{"formula": "TiSi2O6", "sg": "C2/c", "xc": "Boltzmann equation in r2SCAN", "coherence fraction κC/(κP + κC) at room temperature from r2SCAN BTE calculations [%]": 4.26, "lowest directional κL at room temperature (r2SCAN, phonon BTE) [W/m·K]": 8.86, "mean ratio of phonon line width to phonon frequency at room temperature (DFT-BTE, r2SCAN) [%]": 1.21, "avg. lattice thermal conductivity (LTC) at room temperature with the r2SCAN meta-GGA [W/m·K]": 10.7}
{"formula": "Ag2InGaTe4", "sg": "I-4", "xc": "Boltzmann equation in r2SCAN+rVV10", "coherence fraction κC/(κP + κC) at room temperature from r2SCAN BTE calculations [%]": 5.61, "ratio of largest to smallest principal lattice thermal conductivity at room temperature from the phonon Boltzmann equation at the r²SCAN level": 1.02, "lowest directional κL at room temperature (r2SCAN, phonon BTE) [W/m·K]": 1.45, "mean ratio of phonon line width to phonon frequency at room temperature (DFT-BTE, r2SCAN) [%]": 4.25, "average lattice thermal conductivity at room temperature from the Boltzmann transport equation with r2SCAN [W/m·K]": 1.46}
{"formula": "SrCaSn", "sg": "Pnma", "xc": "Boltzmann equation in r2SCAN", "coherence fraction κC/(κP + κC) at room temperature from r2SCAN BTE calculations [%]": 5.41, "ratio of largest to smallest principal lattice thermal conductivity at room temperature from the phonon Boltzmann equation at the r²SCAN level": 1.18, "lowest directional κL at room temperature (r2SCAN, phonon BTE) [W/m·K]": 1.87, "mean ratio of phonon line width to phonon frequency at room temperature (DFT-BTE, r2SCAN) [%]": 1.33, "average lattice thermal conductivity at room temperature from the Boltzmann transport equation with r2SCAN [W/m·K]": 2.02}
{"formula": "Y2BeO4", "sg": "Pnma", "xc": "Boltzmann equation in r2SCAN", "coherence fraction κC/(κP + κC) at room temperature from r2SCAN BTE calculations [%]": 12.06, "ratio of largest to smallest principal lattice thermal conductivity at room temperature from the phonon Boltzmann equation at the r²SCAN level": 1.72, "lowest directional κL at room temperature (r2SCAN, phonon BTE) [W/m·K]": 3.36, "average frequency-normalised phonon broadening at room temperature at the r2SCAN level [%]": 4.0, "average lattice thermal conductivity at room temperature from the Boltzmann transport equation with r2SCAN [W/m·K]": 4.33}
{"formula": "Li2SrSiO4", "sg": "P3121", "xc": "Boltzmann equation in r2SCAN", "coherence fraction κC/(κP + κC) at room temperature from r2SCAN BTE calculations [%]": 11.46, "ratio of largest to smallest principal lattice thermal conductivity at room temperature from the phonon Boltzmann equation at the r²SCAN level": 1.01, "lowest directional κL at room temperature (r2SCAN, phonon BTE) [W/m·K]": 3.85, "mean ratio of phonon line width to phonon frequency at room temperature (DFT-BTE, r2SCAN) [%]": 1.94, "average lattice thermal conductivity at room temperature from the Boltzmann transport equation with r2SCAN [W/m·K]": 3.88}
{"formula": "Sc6IrO12", "sg": "R-3", "xc": "Boltzmann equation in r2SCAN", "coherence fraction κC/(κP + κC) at room temperature from r2SCAN BTE calculations [%]": 11.63, "average frequency-normalised phonon broadening at room temperature at the r2SCAN level [%]": 2.3}
{"formula": "Cu2InBS4", "sg": "I-4", "xc": "Boltzmann equation in r2SCAN", "coherence fraction κC/(κP + κC) at room temperature from r2SCAN BTE calculations [%]": 3.43, "ratio of largest to smallest principal lattice thermal conductivity at room temperature from the phonon Boltzmann equation at the r²SCAN level": 1.03, "lowest directional κL at room temperature (r2SCAN, phonon BTE) [W/m·K]": 4.26, "mean ratio of phonon line width to phonon frequency at room temperature (DFT-BTE, r2SCAN) [%]": 3.57, "avg. lattice thermal conductivity (LTC) at room temperature with the r2SCAN meta-GGA [W/m·K]": 4.34}
{"formula": "monoclinic MgWO4", "xc": "Boltzmann equation in r2SCAN", "coherence fraction κC/(κP + κC) at room temperature from r2SCAN BTE calculations [%]": 5.00, "ratio of largest to smallest principal lattice thermal conductivity at room temperature from the phonon Boltzmann equation at the r²SCAN level": 1.94, "lowest directional κL at room temperature (r2SCAN, phonon BTE) [W/m·K]": 5.29, "mean ratio of phonon line width to phonon frequency at room temperature (DFT-BTE, r2SCAN) [%]": 1.60, "avg. lattice thermal conductivity (LTC) at room temperature with the r2SCAN meta-GGA [W/m·K]": 7.5}
{"formula": "rock-salt MgS", "sg": "Fm-3m", "xc": "Boltzmann equation in r2SCAN", "coherence fraction κC/(κP + κC) at room temperature from r2SCAN BTE calculations [%]": 1.19, "ratio of largest to smallest principal lattice thermal conductivity at room temperature from the phonon Boltzmann equation at the r²SCAN level": 1.00, "lowest directional κL at room temperature (r2SCAN, phonon BTE) [W/m·K]": 17.02, "mean ratio of phonon line width to phonon frequency at room temperature (DFT-BTE, r2SCAN) [%]": 1.33, "avg. lattice thermal conductivity (LTC) at room temperature with the r2SCAN meta-GGA [W/m·K]": 17.0}
{"formula": "chalcopyrite CuAlS2", "sg": "I-42d", "xc": "Boltzmann equation in r2SCAN", "coherence fraction κC/(κP + κC) at room temperature from r2SCAN BTE calculations [%]": 2.00, "ratio of largest to smallest principal lattice thermal conductivity at room temperature from the phonon Boltzmann equation at the r²SCAN level": 1.03, "lowest directional κL at room temperature (r2SCAN) [W/m·K]": 6.90, "mean ratio of phonon line width to phonon frequency at room temperature (DFT-BTE, r2SCAN) [%]": 2.40, "average lattice thermal conductivity at room temperature from the Boltzmann transport equation with r2SCAN [W/m·K]": 7.05}
{"formula": "In2TiO5", "sg": "Pnma", "xc": "Boltzmann equation in r2SCAN", "coherence fraction κC/(κP + κC) at room temperature from r2SCAN BTE calculations [%]": 15.29, "ratio of largest to smallest principal lattice thermal conductivity at room temperature from the phonon Boltzmann equation at the r²SCAN level": 1.31, "lowest directional κL at room temperature (r2SCAN, phonon BTE) [W/m·K]": 4.49, "average frequency-normalised phonon broadening at room temperature at the r2SCAN level [%]": 3.5, "average lattice thermal conductivity at room temperature from the Boltzmann transport equation with r2SCAN [W/m·K]": 5.23}
{"formula": "BaGe4O9", "sg": "P321", "xc": "Boltzmann equation in r2SCAN", "coherence fraction κC/(κP + κC) at room temperature from r2SCAN BTE calculations [%]": 15.32, "mean ratio of phonon line width to phonon frequency at room temperature (DFT-BTE, r2SCAN) [%]": 1.36}
{"formula": "LiGaGe-type LiBeSb", "sg": "P63mc", "xc": "Boltzmann equation in r2SCAN+rVV10", "coherence fraction κC/(κP + κC) at room temperature from r2SCAN BTE calculations [%]": 0.77, "ratio of largest to smallest principal lattice thermal conductivity at room temperature from the phonon Boltzmann equation at the r²SCAN level": 1.22, "lowest directional κL at room temperature (r2SCAN, phonon BTE) [W/m·K]": 9.78, "mean ratio of phonon line width to phonon frequency at room temperature (DFT-BTE, r2SCAN) [%]": 1.92, "average lattice thermal conductivity at room temperature from the Boltzmann transport equation with r2SCAN [W/m·K]": 10.50, "average lattice thermal conductivity at room temperature for a grain size of 20 nm (r2SCAN+rVV10) [W/m·K]": 3.45}
{"formula": "AgZnGaS3", "sg": "Cm", "xc": "Boltzmann equation in r2SCAN", "coherence fraction κC/(κP + κC) at room temperature from r2SCAN BTE calculations [%]": 2.78, "ratio of largest to smallest principal lattice thermal conductivity at room temperature from the phonon Boltzmann equation at the r²SCAN level": 1.44, "lowest directional κL at room temperature (r2SCAN, phonon BTE) [W/m·K]": 2.58, "mean ratio of phonon line width to phonon frequency at room temperature (DFT-BTE, r2SCAN) [%]": 2.76, "average lattice thermal conductivity at room temperature from the Boltzmann transport equation with r2SCAN [W/m·K]": 3.15}
{"formula": "CuTaO3", "sg": "C2/m", "xc": "Boltzmann equation in r2SCAN", "coherence fraction κC/(κP + κC) at room temperature from r2SCAN BTE calculations [%]": 10.11, "ratio of largest to smallest principal lattice thermal conductivity at room temperature from the phonon Boltzmann equation at the r²SCAN level": 2.73, "lowest directional κL at room temperature (r2SCAN, phonon BTE) [W/m·K]": 1.80, "average frequency-normalised phonon broadening at room temperature at the r2SCAN level [%]": 3.2, "avg. lattice thermal conductivity (LTC) at room temperature with the r2SCAN meta-GGA [W/m·K]": 3.08}
{"formula": "Ag2BeSnSe4", "sg": "I-42m", "xc": "Boltzmann equation in r2SCAN+rVV10", "coherence fraction κC/(κP + κC) at room temperature from r2SCAN BTE calculations [%]": 15.65, "ratio of largest to smallest principal lattice thermal conductivity at room temperature from the phonon Boltzmann equation at the r²SCAN level": 1.57, "lowest directional κL at room temperature (r2SCAN, phonon BTE) [W/m·K]": 0.67, "mean ratio of phonon line width to phonon frequency at room temperature (DFT-BTE, r2SCAN) [%]": 5.80, "average lattice thermal conductivity at room temperature from the Boltzmann transport equation with r2SCAN [W/m·K]": 0.93, "average lattice thermal conductivity at room temperature for a grain size of 20 nm (r2SCAN+rVV10) [W/m·K]": 0.628}
{"formula": "MgGeSb2", "sg": "I-42d", "xc": "Boltzmann equation in r2SCAN+rVV10", "coherence fraction κC/(κP + κC) at room temperature from r2SCAN BTE calculations [%]": 1.08, "ratio of largest to smallest principal lattice thermal conductivity at room temperature from the phonon Boltzmann equation at the r²SCAN level": 1.01, "lowest directional κL at room temperature (r2SCAN, phonon BTE) [W/m·K]": 8.02, "mean ratio of phonon line width to phonon frequency at room temperature (DFT-BTE, r2SCAN) [%]": 0.84, "average lattice thermal conductivity at room temperature from the Boltzmann transport equation with r2SCAN [W/m·K]": 8.05}
{"formula": "Y4Ga4O11", "sg": "P1", "xc": "Boltzmann equation in r2SCAN", "coherence fraction κC/(κP + κC) at room temperature from r2SCAN BTE calculations [%]": 24.17, "ratio of largest to smallest principal lattice thermal conductivity at room temperature from the phonon Boltzmann equation at the r²SCAN level": 1.23, "lowest directional κL at room temperature (r2SCAN, phonon BTE) [W/m·K]": 2.78, "mean ratio of phonon line width to phonon frequency at room temperature (DFT-BTE, r2SCAN) [%]": 3.32, "average lattice thermal conductivity at room temperature from the Boltzmann transport equation with r2SCAN [W/m·K]": 3.05, "isotropically averaged lattice contribution to the thermal conductivity for a crystallite size of 20 nm at room temperature (DFT, r2SCAN) [W/m·K]": 1.88}
{"formula": "Au2SnF8", "sg": "P-1", "xc": "Boltzmann equation in r2SCAN+rVV10", "coherence fraction κC/(κP + κC) at room temperature from r2SCAN BTE calculations [%]": 12.57, "ratio of largest to smallest principal lattice thermal conductivity at room temperature from the phonon Boltzmann equation at the r²SCAN level": 2.55, "lowest directional κL at room temperature (r2SCAN, phonon BTE) [W/m·K]": 0.86, "mean ratio of phonon line width to phonon frequency at room temperature (DFT-BTE, r2SCAN) [%]": 3.58, "average lattice thermal conductivity at room temperature (r2SCAN+rVV10) [W/m·K]": 1.68}
{"formula": "PbSc2S4", "sg": "Pnma", "xc": "Boltzmann equation in r2SCAN", "coherence fraction κC/(κP + κC) at room temperature from r2SCAN BTE calculations [%]": 40.10, "ratio of largest to smallest principal lattice thermal conductivity at room temperature from the phonon Boltzmann equation at the r²SCAN level": 2.50, "lowest directional κL at room temperature (r2SCAN, phonon BTE) [W/m·K]": 0.63, "mean ratio of phonon line width to phonon frequency at room temperature (DFT-BTE, r2SCAN) [%]": 7.13, "avg. lattice thermal conductivity (LTC) at room temperature with the r2SCAN meta-GGA [W/m·K]": 1}
{"formula": "BaTe3", "sg": "P-42_1m", "xc": "Boltzmann equation in r2SCAN", "coherence fraction κC/(κP + κC) at room temperature from r2SCAN BTE calculations [%]": 13.26, "κph anisotropy (most conductive over least conductive direction) at room temperature in r2SCAN": 1.17, "lowest directional κL at room temperature (r2SCAN) [W/m·K]": 0.59, "average frequency-normalised phonon broadening at room temperature at the r2SCAN level [%]": 3.6, "average lattice thermal conductivity at room temperature from the Boltzmann transport equation with r2SCAN [W/m·K]": 0.62}
{"formula": "Ag2PdO2", "sg": "Immm", "xc": "Boltzmann equation in r2SCAN", "coherence fraction κC/(κP + κC) at room temperature from r2SCAN BTE calculations [%]": 5.03, "ratio of largest to smallest principal lattice thermal conductivity at room temperature from the phonon Boltzmann equation at the r²SCAN level": 12.49, "lowest directional κL at room temperature (r2SCAN, phonon BTE) [W/m·K]": 0.75, "mean ratio of phonon line width to phonon frequency at room temperature (DFT-BTE, r2SCAN) [%]": 5.91, "average lattice thermal conductivity at room temperature from the Boltzmann transport equation with r2SCAN [W/m·K]": 4.70}
{"formula": "Mg2ZnN2", "sg": "I4/mmm", "xc": "Boltzmann equation in r2SCAN", "coherence fraction κC/(κP + κC) at room temperature from r2SCAN BTE calculations [%]": 1.37, "ratio of largest to smallest principal lattice thermal conductivity at room temperature from the phonon Boltzmann equation at the r²SCAN level": 1.29, "lowest directional κL at room temperature (r2SCAN, phonon BTE) [W/m·K]": 16.31, "mean ratio of phonon line width to phonon frequency at room temperature (DFT-BTE, r2SCAN) [%]": 1.47, "average lattice thermal conductivity at room temperature from the Boltzmann transport equation with r2SCAN [W/m·K]": 17.87, "isotropically averaged lattice contribution to the thermal conductivity for a crystallite size of 20 nm at room temperature (DFT, r2SCAN) [W/m·K]": 6.92}
{"formula": "Pr2CF2", "sg": "P-3m1", "xc": "Boltzmann equation in r2SCAN+rVV10", "coherence fraction κC/(κP + κC) at room temperature from r2SCAN BTE calculations [%]": 3.73, "ratio of largest to smallest principal lattice thermal conductivity at room temperature from the phonon Boltzmann equation at the r²SCAN level": 1.08, "lowest directional κL at room temperature (r2SCAN, phonon BTE) [W/m·K]": 5.50, "mean ratio of phonon line width to phonon frequency at room temperature (DFT-BTE, r2SCAN) [%]": 2.76, "average lattice thermal conductivity at room temperature (r2SCAN+rVV10) [W/m·K]": 5.8}